Computed values

CoVO₄ in Cmcm, #63 was studied in r2SCANh, where its formation enthalpy equals -2.00 eV per atom. Within r2SCAN, the (011̄8) surface plane of PdTi₂AsTe₂ in R3̄m, #166 is found to have a surface energy γ of 0.31 J/m². Within r2SCAN, Ni2TiGe in Fm-3m is found to have a formation enthalpy of -0.50 eV per atom. Within r2SCAN, Rb₃BiS₃ in P2₁3, #198 is found to have a V/N of 34.6 Å³ per atom. Within r2SCAN, the (001) surface of CuAsSe in Pbcn is found to have a work function φ of 5.15 eV. Sc4Ti2Cu8Be12Zn3 in I4/mmm was studied in r2SCAN, where its V/N equals 12.1 Å³ per atom. Within optB86b-vdW, K₂PdHg₂ in Cmce, #64 is found to have a formation enthalpy of -0.25 eV per atom. Within r2SCAN+U+rVV10, MgV2F12 in P31c is found to have a V/N of 12.0 Å³ per atom.